Within LDA, AlZrSc5Sn (Amm2) (on the lattice of MgZrSc5Sn) is found to have a density of states within about 0.2 eV of the Fermi level of 1.699 states/eV per atom.

ZrTaFe2Ir2Ga2 (P-4m2) was studied in PBEsol, where its energy of formation equals -0.49 eV/atom.

Within MACE-MPA-0 (machine-learned potential), TiCu4Cd (F-43m) (same cell size and shape as ZrCu4Cd) is found to have a bulk modulus of 83 GPa.

HfO2 (Pca21) (strained +1.12% in shear between [010] and [001]) was studied in r²SCAN, where its calculated smallest direct gap equals 5.162 eV. When unstrained HfO2 (phase not stated) is measured, the smallest direct gap is 5.9 eV.

Within r²SCAN, LuHOSe (P21/m) (remark: doubtful) is found to have a hole mass (harmonic mean over directions) of 0.771 m_e.

Within MACE-MPA-0 (machine-learned potential), Al3S4 (P-43m) is found to have a lowest optical phonon at the zone centre (negative if imaginary) of 134.4 cm⁻¹.

Within rVV10, Ru2RhCo4Ni (P4/mmm) (remark: doubtful) is found to have a bulk modulus of 220 GPa.

Within PBEsol, Y3GaAl3P7 (R3m) (same cell size and shape as In3GaAl3P7) is found to have a calculated band gap of 1.10 eV.

Within HSE06, Co2Pd2Ni3 (Cm) is found to have a density of states within about 0.2 eV of the Fermi level of 0.316 states/eV per atom, a spin polarisation near the Fermi level of -34.00 % and a largest spin moment on one atom of 2.295 μB.

TaCr2B4 (Immm) was studied in MACE-MPA-0 (machine-learned potential), where its volume equals 8.8 Å³/atom.

Within PBEsol, Y4SbTe3S (Cm) is found to have a volume of 29.1 Å³/atom.

CsTaF3 (P63/mmc) was studied in r²SCAN (remark: doubtful: differences from other cells or methods may come from unequal k-meshes, smearings or other settings), where its density of states within about 0.2 eV of the Fermi level equals 0.039 states/eV per atom.